* TiO2-II (Pbcn), Cl substituting for O, 1 in 16: r2SCAN net spin magnetic moment per cell 1 Bohr magnetons, highest spin magnetic moment among all atomic sites 0.296 Bohr magnetons
* graphite (C) (P63/mmc), Li substituting for C (site 1 of 2), 3.57% Li: r2SCAN+rVV10 (remark: doubtful: the cell's symmetry or starting geometry may have kept it from a lower structure) net spin magnetic moment per cell 3 Bohr magnetons, highest spin magnetic moment among all atomic sites 0.481 Bohr magnetons
* monoclinic Al₃In₃Au₂Co₂ (#6): revPBE DOS within ~0.4 eV of E_F 0.388 states/eV per atom
* TaMnGe4 (C2/m): PBEsol unit-cell parameter a 8.850 Å, b-axis length 3.317 Å, lattice parameter c 6.482 Å, crystal density 9.861 g cm⁻³, average nearest-neighbour interatomic distance 2.629 Å, β (conventional cell) 111.3 deg